DFT results

## SrSn₂TeS₂ [C2, monoclinic]
DFT-r2SCAN results
remark: doubtful: the cells may differ in a second way, such as a distortion that only some of them made, so their differences needn't come from the stated change
mean electronic relative permittivity: 17.62

## InGa₃N₂As₂ [R3m, rhombohedral]
r²SCAN+SOC results
density of states within about 0.2 eV of the Fermi level: 0.173 states/eV per atom

## LiLuZn [P6̄2m, hexagonal]
r²SCAN+SOC results
density of states within about 0.4 eV of the Fermi level: 0.725 states/eV per atom

## Sc₄Zr₂Cr₂ON [I4/mmm, tetragonal]
DFT-HSE06 results
remark: doubtful; without LO-TO splitting
top optical phonon: 502 cm⁻¹

## Ti₇Cr [Cmmm, orthorhombic]
DFT-HSE06 results
volume: 16 Å³ per atom

## BaSrZn₂O₄ [Pmn2₁, orthorhombic]
SevenNet-0+D3(BJ) (machine-learned potential) results
volume: 15 Å³ per atom

## Ni₂B (dinickel boride) [I4/mcm, tetragonal], 1.5 GPa
DFT-HSE06 results
lowest optical phonon at the zone centre (negative if imaginary): 140.0 cm⁻¹

## Mg2Hg2Te3Se [Fmm2]
DFT-PBEsol results
bulk modulus: 41 GPa

## SrIBr (strontium bromide iodide) [Pnma, orthorhombic]
optB88-vdW results
remark: doubtful: it includes the strain energy of another functional's geometry
energy of formation: -2.4 eV per atom

## YZn₂Al₂ [I4/mmm, tetragonal]
DFT-PBEsol results
bulk modulus: 89 GPa

## ZnSe [P63/mmc]
DFT-PBEsol results
density: 6.494 g/cm³
mean distance to the nearest neighbour: 2.643 Å
lattice constant a: 3.747 Å
lattice constant c: 6.070 Å
shortest distance from Zn to another atom: 2.643 Å
measured: ZnSe (F-43m): density = 5.27 g/cm³ (Irtran 4)

## SrCuP [F4̄3m, cubic]
MACE-MPA-0+D3(BJ) (machine-learned potential) results
remark: doubtful: the cell is unstable against strain in DFT
elastic constant C11: 97.17 GPa
elastic constant C12: 39.17 GPa
elastic constant C44: -66.44 GPa

## InAl3N3P [Amm2]
DFT-HSE06 results
energy of formation: -0.6 eV per atom

## Ba₂Ca₂SbTe₂Cl [I4/mmm, tetragonal]
DFT-r2SCAN results
remark: doubtful: the cell and its end members may not have kept one structure
energy of mixing from Ba4SbTe2Cl and Ca4SbTe2Cl in the I4/mmm structure: 51.99 meV/atom

## delafossite copper indium oxide, +0.75% strain applied along the [112̄0] axis
HISS results
calculated band gap: 2.7 eV

## anti-ThCr2Si2-type La₂BiO₂
DFT-HSE06 results
calculated band gap: 0.0 eV